## Fe3Si2 in R-3m
r2SCAN meta-GGA results
enthalpy of formation: -0.18 eV per atom

## TmZn2 in Imma
r2SCAN meta-GGA results
enthalpy of formation: -0.46 eV per atom

## N8Te6 in Fm-3m, no spin
r2SCAN+rVV10 results
enthalpy of formation: 1.04 eV per atom

## Ta2BS in P63/mmc
r2SCAN meta-GGA results
enthalpy of formation: -0.95 eV per atom